Simulation summary

clean (110)-oriented InP surface, surface P atom (bonded to 3 In, and to W of the adsorbate; 0.3 Å below the adsorbate-free surface's top heavy atom) beside the adsorbed product of the step WF6 → WF5* + F*, coverage 0.68 × 10¹⁴ cm⁻²
functional: r2SCAN ΔSCF on r2SCAN+rVV10 geometries
remark: its lab check passed, but had no case like this; the product may have lower forms; less sure, as electrons probably drifted into a level that the hole pulls down
core-level P 2p3/2 binding energy (from the vacuum level of the adsorbate-free surface, calibrated to one measured line): 133.68 eV
core-level P 2p3/2 binding-energy shift (relative to the substrate's own line): 0.36 eV
final-state (screening) part of the P 2p3/2 shift (relative to the substrate's own line): 0.22 eV